Simulation summary

* monoclinic hafnium dioxide [P2$_{1}$/c], point defect W$_{Hf}$, total spin moment of 2 μB in the -2 charge state and 1 μB in the -3 charge state, with a metastable structure in the -2 charge state: DD-r2SCAN (remark: one charge is never the lowest (negative U); the same atoms are lower as another defect; the host also self-traps holes; such values missed their lab check) vertical transition energy for radiative hole capture, initial charge state -3 4.44 eV